DFT results

hydroxylated β-Ga2O3(010), with 5.8 terminal OH and 5.8 bridging OH per nm², surface O atom (bonded to 2 Ga, and to Mg of the adsorbate; 1.8 Å below the adsorbate-free surface's top heavy atom) beside the adsorbed product of the step O-H* + MgCp2 → O-Mg(C5H5)* + CpH, coverage 0.73 per nm²
functional: r2SCAN ΔSCF on r2SCAN+rVV10 geometries
remark: its lab check passed, but had no case like this; the product may have lower forms
O 1s core-level binding energy (CLBE, from the surface's pre-adsorption vacuum level, aligned to one measured peak): 535.17 eV
XPS chemical shift of O 1s from the substrate component: -0.57 eV
initial-state term of ΔEB(O 1s) relative to the substrate line: -0.79 eV
O 1s XPS shift due to final-state effects, measured from the substrate's own peak: 0.22 eV

amorphous SiO2 with 4.1 OH per nm², surface O atom (bonded to Si, and to Al of the adsorbate; 0.6 Å below the adsorbate-free surface's top heavy atom; one of 2 alike) beside the adsorbed product of the step O-H* + O-AlBr2* → (O)2AlBr* + HBr (earlier: AlBr3 monomer binds at O-H and loses Br as HBr), coverage 0.69 per nm²
functional: HSE06 ΔSCF on r2SCAN+rVV10 geometries
remark: its lab check passed, but had no case like this; one small patch, and a learned potential made the glass; the surface is metastable, as it has a lower form; the product may have lower forms
O 1s core-level binding energy (CLBE, from the surface's pre-adsorption vacuum level, aligned to one measured peak): 537.06 eV
XPS chemical shift of O 1s from the substrate component: -1.11 eV